First-principles data

ScAu (space group Pnma)
functional: r2SCAN
DOS at E_F with SOC: 0.70 per eV per atom